{"formula": "K2CdBrCl3", "sg": "Cm", "xc": "DFT (r2SCAN)", "remark": "doubtful", "hole effective mass m_h* harmonically averaged over directions [mₑ]": 1.535}
{"formula": "KRbGeAs2", "sg": "Ima2", "xc": "DFT (r2SCAN)", "hole effective mass m_h* harmonically averaged over directions [mₑ]": 1.014, "highest Gamma-point phonon wavenumber of the calculated cell [cm⁻¹]": 271.9, "alloy formation enthalpy from the Ibam parent compounds Rb2GeAs2 and K2GeAs2 [meV/atom]": 3.369}
{"formula": "ReNiB2", "sg": "Amm2", "xc": "hybrid DFT (HSE06)", "S-wave velocity of the polycrystalline material [km/s]": 3.403, "Debye temperature from elastic wave velocities [K]": 545.8}
{"formula": "NiLi7", "sg": "Fm-3m", "case": "using the NiAg7 cell parameters", "xc": "DFT (r2SCAN)", "DOS near E_F (about ±0.2 eV) [states/eV per atom]": 0.399, "max. atomic spin moment m_s [μ_B]": 0.134}
{"formula": "perovskite KTaO3", "case": "under uniaxial strain of +2.4% in the [001] direction, other dimensions fixed", "xc": "vdW-DF-C09", "theoretical E_gap [eV]": 1.9, "experiment": "unstrained KTaO3 (perovskite, Pm-3m): band gap = 3.5 eV"}
{"formula": "Zr6RuIn2", "sg": "P-62m", "xc": "DFT-PBEsol", "elastic stiffness c33 [GPa]": 154.8, "elastic stiffness c44 [GPa]": 46.04, "Voigt-Reuss-Hill Poisson ratio ν_VRH": 0.330, "longitudinal sound speed in the polycrystalline material [km/s]": 4.652, "S-wave velocity of the polycrystalline material [km/s]": 2.342, "Debye temperature from elastic wave velocities [K]": 282.6}
{"formula": "CdSnO2", "sg": "I-42d", "xc": "MACE-MPA-0 (machine-learned potential)", "V/N [A^3/atom]": 18}
{"formula": "ordered CaS0.5Se0.5", "sg": "R-3m", "case": "uniaxial [0001] strain of +0.75%", "xc": "PET-MAD-S 1.6 (machine-learned potential)", "ΔE vs. the undeformed cell [meV/atom]": 0.329, "uniaxial stress σ (positive in tension) [GPa]": 0.580}